The etch step (*O)3Hf(OH) + HF(g) + H2O(g) → (*O)3HfF + H2O(g) + H2O(g) (HF replacing OH, with H2O as the proton's relay; Hf in place of the reacting Si atom) on α-cristobalite SiO2(101) with 4.9 single silanols per nm² (1.63 nm² cell) was studied in transition-state theory on RPBE//r²SCAN+rVV10 (remark: r2SCAN+rVV10 missed its lab check on barriers; a barrierless path may exist; the products lie above the transition state; the saddle may be that of another motion), where its log10 of the rate constant of crossing the barrier in s⁻¹ (from an intermediate, 25 °C) equals 6.3, its log10 of the rate constant of crossing the barrier in s⁻¹ (from an intermediate, 250 °C) equals 9.5 and its log10 of the rate constant of crossing the barrier in s⁻¹ (from an intermediate, 600 °C) equals 11.2.
Within transition-state theory on r²SCAN+rVV10, the reaction SiH2Cl* → SiHCl* + H* (decomposition of an adsorbed fragment; the group's H moves to a surface Si atom that is bonded to its site, and its Si atom bonds to a surface Si atom that is bonded to its site) at neighbouring atoms of two dimers in one row (Si-SiH2Cl and Si-Cl) on otherwise clean Si(001)-2×1 (2.36 nm² cell) (remark: this method missed its lab check on barriers; a bare dimer is flat rather than buckled in some state) is found to have a log10 of the rate constant of crossing the barrier in s⁻¹ (400 °C) of 7.8, a log10 of the rate constant of crossing the barrier in s⁻¹ (600 °C) of 8.9, a log10 of the rate constant of crossing the barrier in s⁻¹ (800 °C) of 9.6 and a log10 of the rate constant of crossing the barrier in s⁻¹ (1000 °C) of 10.1.
The reaction SiH2Cl* → SiHCl* + H* (decomposition of an adsorbed fragment; the group's H moves to a surface Si atom that is three or more bonds from its site, and its Si atom bonds to a surface Si atom that is two bonds from its site) at the two atoms of one dimer (Si-SiH2Cl and Si-Cl) on otherwise uncovered Si(001)-2×1 surface, one Ge atom buried just below the reacting site (2.36 nm² cell) was studied in transition-state theory on HSE06-D3(BJ)//r²SCAN+rVV10 (remark: r2SCAN+rVV10 missed its lab check on barriers; a bare dimer is flat rather than buckled in some state; a lower path may exist; a spin crossing wasn't calculated; its electronic state is in doubt), where its log10 of the rate constant of crossing the barrier in s⁻¹ (400 °C) equals 5.4, its log10 of the rate constant of crossing the barrier in s⁻¹ (600 °C) equals 7.1, its log10 of the rate constant of crossing the barrier in s⁻¹ (800 °C) equals 8.2 and its log10 of the rate constant of crossing the barrier in s⁻¹ (1000 °C) equals 9.0.